Computed values

compound; symmetry; case; theory; energy relative to the unstrained structure [meV per atom]; direction-averaged in-plane stress σip (positive for tension) [GPa]
LaLuV2O8; I-4m2, tetragonal; (100) in-plane biaxial strain of -2.4%, no out-of-plane cell relaxation; r2SCAN; 20.41; -9.678
Pd2Pb; P63/mmc, hexagonal; -1% (0001) biaxial strain; PBEsol; 3.253; -3.027